First-principles data

According to HSE06, the cobalt interstitial in cubic AlSb has a r_min(Co–Al), charge state q = +1 of 2.62 Å and a r_min(Co–Al), charge state q = 0 of 2.61 Å.